First-principles data

With DFT (PBEsol), we obtain for Ca3V2O8 (tricalcium divanadate) (C2/m, no. 12) an electron band mass of 1.92 m₀.

Calculations on LuS2 (C2/m, no. 12) with HSE06 hybrid DFT yield an electron band mass of 0.40 m₀.

Calculations on SnZnSSe (R3m, no. 160) with rSCAN yield an electron band mass of 0.41 m₀.

With TASK, we obtain for Rb2PdH4 (I4/mmm, no. 139) (remark: doubtful) an electron band mass of 1.10 m₀.

With MGGAC, we obtain for PbGe3STe2Se (Cm) an electron band mass of 0.18 m₀.

With DFT (PBEsol), we obtain for LiAlS2 (lithium aluminum disulfide) (I-42d, no. 122) an electron band mass of 0.43 m₀.

With rev-vdW-DF2, we obtain for VSeSH (Pm, no. 6) (remark: doubtful) an electron band mass of 0.88 m₀.

Calculations on Ba3Sr3S2Te2Se2 (P2/m, no. 10) with r2SCAN meta-GGA yield an electron band mass of 0.40 m₀.

Calculations on a 2D sheet of CaO4Cl2 (Ccce, no. 68) (2 monolayers) with HISS yield an electron band mass of 0.96 m₀.

With r2SCAN+D4, we obtain for Cd2Si2As3P (C2) an electron band mass of 0.12 m₀.

With r2SCAN+D3(BJ), we obtain for InSbSe (Cm, no. 8) an electron band mass of 0.26 m₀.

Calculations on CaSiO3 (monocalcium silicate) (Cmcm, no. 63) with DFT (PBEsol) yield an electron band mass of 0.69 m₀.